B3LYP-D4/C-PCM with no outer waters predicts that the aqueous species Ti(C₂H₃O₂)(H₂O)₅²⁺ (pentagonal bipyramidal, doublet, ligand bound by 2 carboxyl O; ligand, in any protonation state: acetate) has a r(O–H) for the most positive H of 0.972 Å, a zero point energy EZP of 458.6 kJ mol⁻¹ and a number of atoms directly bonded to the titanium atom of 7.
HSE gives substitutional tantalum (Ta_Al) near the interface in an amorphous Al₂O₃-on-InGa₃Zn₂O₈ stack, both layers amorphous (0.1 Å into the amorphous InGa3Zn2O8 from interface 1, at a site bonded to 5 O, Fermi level at the VBM of amorphous InGa3Zn2O8, against bcc Ta and fcc Al) (remark: one site in one model; a hybrid's energy for a metal is a doubtful reference; not checked against measurements) a ΔHf (q = +2) of -4.50 eV.
r²SCAN gives substitutional vanadium on the Ti site in TiC in Fm3̄m a Bader charge on V of 1.66 e, an atomic magnetic moment of vanadium of 0 Bohr magnetons, a trace of the relaxation volume tensor of -2.9 Å^3 and a shortest vanadium-carbon distance of 2.13 Å.
r2SCAN+rVV10 predicts that the reaction S-S + H2O → S-OH + H-S of one molecule with one S-S bond in amorphous GeS₂ network (bond with the minimum transition-state energy among those sampled) (remark: barely checked against measurements; a learned potential made the glass; probably about 0.2 eV too low, to judge by coupled cluster on molecules) has a reaction barrier measured from the molecule's most stable state beside the bond of 2.11 eV.
TASK on r2SCAN geometries gives cubic In₂O₃ (space group Ia-3) in which I replaces 2.08% of the O atoms (9.5×10²⁰ cm⁻³) (periodically repeated neutral dopants, lattice constants fixed at the undoped r2SCAN values, no SOC) (remark: not checked against measurements) a host-core-aligned shift of the valence band maximum (VBM) with doping of -0.043 eV, a valence-band-edge spectral weight after doping of 91 %, an I character of the VBM of 1.8 %, an energy shift of the bottom of the conduction band on doping, with the cores of the host atoms lined up of -0.042 eV, a CBM spectral weight of 96 % and an I character at the bottom of the conduction band of 1.3 %.
rev-vdW-DF2 gives an ordered monolayer of the aminosilane C15H36N2Si (O-H* + R-SiMe2(NMe2) → O-SiMe2R* + HNMe2, R = 11-aminoundecyl) on (0001) face of 4H-SiC fully covered with OH, one on each surface Si atom (Γ = 2.04 molecules nm⁻², 1/cell) (remark: not checked against measurements; on the hexagonally stacked one of this polytype's two terraces) a per-molecule reaction energy ΔEr (from the uncoated surface and gaseous reactant, ΔEr < 0 favorable) of -1.14 eV and a grafting energy per unit area from the vapour onto the ungrafted surface (negative = favourable) of -2.3 eV/nm².
ωB97M-V/SMD//B3LYP-D4 gives bond-breaking attack by two HF on the Si–O bond of the low-k SiOCH model cluster Si(CH₃)₂(OH)–OSiH₃ in water (3 more waters included explicitly, 1 mol dm⁻³ etchant with its components already associated, proceeds associatively) (remark: this method missed its lab check) an electronic energy ΔE of the prereaction complex referenced to the free reactants of -32.8 kJ mol⁻¹, an E_elec rel. to isolated reactants (TS1, Si-F formation, 4 × H transfer) of 16.0 kJ mol⁻¹, an E_elec rel. to isolated reactants (INT, adduct) of -12.3 kJ mol⁻¹, an electronic energy of the second transition state (Si–O bond breaking with 2 hydrogen transfers) with respect to the isolated reactants of 7.3 kJ mol⁻¹ and a ΔEel(separated reactants → product complex) of -39.8 kJ mol⁻¹.
r²SCAN gives As on C's site next to interstitial H in C in Fd-3m (net spin 0 μB at charge +2 and 1 μB at charge +1) (remark: the pair isn't bound at some charges; such values missed their lab check) a luminescence band width at 0 K for capture of an electron by the defect with charge +2 of 0.95 eV.
PBEsol (partly with r2SCAN force constants) + T-matrix and Boltzmann transport predicts that substitutional Co on the Zn site in wurtzite ZnO (neutral charge state, spin moment 3 μB, defect density 1×10²⁰ cm⁻³) (remark: the same calculation in r2SCAN missed its lab check; leaves out scattering by the defect's spin or reorientation; the change in the bonds probably reaches beyond the atoms calculated; the longest shear waves are probably too slow; sensitive to a small gap between the defect's levels) has a mean phonon-defect scattering rate τ⁻¹ at 0.5 THz from the mass perturbation VM alone of 0.00012 ns⁻¹ and a mean phonon-defect scattering rate τ⁻¹ at 1 THz from the mass perturbation VM alone of 0.0019 ns⁻¹.
PBEsol on r2SCAN geometries predicts that Cd diffusing by the vacancy mechanism in RhAl in Pm3̄m (substitutional on the Rh site, paired with V_Rh) (remark: not checked against measurements; an upper bound; activation energies built on it missed their lab check) has an activation energy for migration in three dimensions of 3.49 eV and a highest transition-state energy among the impurity hops, referenced to the ground-state impurity–vacancy complex of 1.35 eV.
r2SCAN+rVV10 predicts that tetragonal (P42/nmc) ZrO₂ co-doped with 3.12 at.% Ba and 3.12 at.% W (cation basis) (0 GPa, Zr₃₀BaWO₆₄ quasirandom supercell, single configuration) has an average Born effective charge of Ba of 2.85 e, an average Born effective charge of Zr of 5.44 e, an average Born effective charge of W of 6.27 e and an average Born effective charge of O of -2.69 e.
r2SCAN ΔSCF on r2SCAN+rVV10 geometries predicts that a W atom (bonded to 6 F, and to N of the surface) of intact adsorbed WF6 on amorphous Si₃N₄ terminated with 4.3 F and 4.3 NH per nm² (adsorbate coverage of 0.86 per nm²) (remark: not checked against measurements; one small patch, and a learned potential made the glass; the surface is metastable, as it has a lower form; at best metastable, as a reacted form is lower; less sure, as electrons probably drifted into a level that the hole pulls down; less sure for a transition metal in a compound) has a XPS chemical shift of W 4f7/2 vs. W bonded to 6 F in WF₆(g) of -3.11 eV and a final-state relaxation contribution to the W 4f7/2 chemical shift from tungsten bonded to 6 fluorine atoms in the free WF₆ molecule of -1.73 eV.
DD-r2SCAN predicts that substitutional Ag on the Ga site in zinc blende GaAs (N↑ − N↓ equivalent to 2 μB at q = 0 and 1 μB at q = -1) (remark: such values missed their lab check) has a classical (Franck-Condon) emission energy for radiative electron capture at charge 0 of 0.91 eV, a vertical photoionization energy for electron emission from charge state -1 of 1.08 eV, a classical (Franck-Condon) emission energy for radiative hole capture at charge -1 of 0.27 eV and a vertical hole photoionization energy of the defect in charge state 0 of 0.44 eV.
HSE06 on r2SCAN geometries gives a Ga atom (bonded to 4 O; 3.66 Å from the defect) at interstitial H (charge -1; as H on metal; nearest metals Ga at 1.6 Å, Ga at 2.0 Å, Ga at 3.1 Å, Ga at 3.6 Å and Ga at 3.6 Å) in amorphous form of Ga₂O₃ (remark: such values missed their lab check; a learned potential made the glass; usually not the lowest form at this charge) a C_Q(⁷¹Ga) of 16.7 MHz.
LAK on r2SCAN geometries predicts that an O atom (bonded to 1 In, 1 Ga and 3 Zn; to 1 In, 1 Ga and 2 Zn without the defect; 3.49 Å from the defect) at interstitial H (charge +1; as a hydroxyl; nearest metals Zn at 2.4 Å, Zn at 2.4 Å, Zn at 2.5 Å, Zn at 2.7 Å and In at 2.7 Å) in amorphous In-Ga-Zn oxide (In:Ga:Zn = 1:1:4) (remark: such values missed their lab check; a learned potential made the glass) has a ¹⁷O quadrupolar coupling constant C_Q of 1.49 MHz.
HSE06 on r2SCAN geometries predicts that a Ga atom (bonded to 4 O; 3.44 Å from the defect) at an O vacancy holding two H (charge +2; as one H on metal and a hydroxyl; the missing O was bonded to 2 Ga and 2 Zn; nearest metals Zn at 1.5 Å, Ga at 1.9 Å, Zn at 2.2 Å, Ga at 2.3 Å and Ga at 3.3 Å) in In-Ga-Zn oxide (amorphous, 1:3:2 metal atomic ratio) (remark: such values missed their lab check; a learned potential made the glass) has a C_Q(⁷¹Ga) of -13.4 MHz.
r2SCAN+rVV10 gives a polar o-phase (Pca21) ZrO₂ (010) film with 6 layers of metal ions and vacuum on both sides (P ∥ c, bare 2×1 slab cell, 1 Sr-for-Zr substitution(s) and 1 O vacancy per 54 Å², dopants mid-film) (remark: not checked against measurements) a mean effective coordination number (ECoN) of Sr of 7.2, an avg. bond length (Sr) of 2.477 Å, an average net Bader charge per Sr atom of 1.60 e, a shortest Sr–V_O distance of 4.07 Å and an average change in the vectors between bonded atoms far from any dopant of 0.12 Å.
r2SCAN on HSE06 geometries gives Ga on Al's site next to La on Al's site in α-Al2O3 in R-3c (charge -1, spin 1/2, about C1 symmetry, nucleus: O with 3 Al at 1.82 to 1.94 Å, 1 Ga at 2.13 Å and 1 La at 2.80 Å, 2.13 Å from the atom with the most spin) (remark: this charge is never the stable one) a quadrupolar coupling constant χ of oxygen-17 of 2.18 MHz and a N↑ − N↓ in the atom's Voronoi cell of 0.120 electrons.
r2SCAN+rVV10 gives the reaction O-H* + ZrCl4 → O-ZrCl3* + HCl (first ligand exchange) on hydroxylated (1̄11) surface of monoclinic HfO₂, bearing 2.3 terminal and 2.3 bridging OH groups per square nanometre (surface supercell of 1.31 nm²) (remark: not checked against measurements; other bonds change too) an adsorption energy before reaction (negative if bound) of -3.03 eV.
r2SCAN+rVV10 gives a free-standing (0001) film of 6 cation layers cut from wurtzite (P63mc) GaN (2×2 cell, with 2 × (OH⁻ added on the positive face and H⁺ added on the negative face) per 35 Å² cell) (remark: not checked against measurements; unsure, as the film's gap is nearly or fully closed in r2SCAN+rVV10; includes the effect of the field from its faces' net charge) a slab energy in excess of the bulk crystal and free H₂O at 0 K, divided by the total area of both surfaces of 1.205 J/m², an excess energy over bulk wurtzite (space group P63mc) and isolated H₂O at 0 K of 220.3 meV per cation and an E_ads per charge pair put on the faces of the bare film by taking up H₂O (negative if favourable) of -5.045 eV.
rev-vdW-DF2 gives gaseous Cd(C17H29)2 (C17H29 has SMILES CC(C)(C)c1cc(C(C)(C)C)[c-](C(C)(C)C)c1) (from the crystal with space group P21/c, 2 formula units per primitive cell) an electric dipole moment of 0.33 D and a Cd-C bond length (avg.) of 2.220 Å.
r2SCAN-D4//ωB97X-D3(BJ) predicts that the gas-phase dissociation Co(NH2)(cod) → Co(NH2) + cod (cod: 1,5-cyclooctadiene) (remark: not checked against measurements) has a bond dissociation energy D_0 of 2.46 eV.
DFT-LDA predicts that perovskite SrTiO₃:Ba (4 Ba_Sr per 8 f.u.) (one quasi-random cell, (111) film at 0% biaxial strain, space group Cc, pseudocubic axes a ≤ b ≤ c) (remark: not checked against measurements; for one orientation of the dopants) has a lattice parameter along the a axis of 3.901 Å, a cell parameter along the b axis of 3.901 Å, a c-axis lattice constant of 3.901 Å, a volume per formula unit of 59.36 Å^3 and a mean octahedron–anion–octahedron bond angle of 175.9 °.
r2SCAN+rVV10//rev-vdW-DF2 gives CH₂ adsorbed on the (0001) surface of ruthenium precovered with 2.9 tmm per nm² (1.02 nm² cell, tmm: trimethylenemethane) (remark: the same calculation in rev-vdW-DF2 missed its lab check on clean surfaces) a formation energy ΔEf with respect to gaseous CH₄ and H₂ of 0.80 eV and a ΔE_ads relative to the clean surface (positive = weaker adsorption) of 0.43 eV.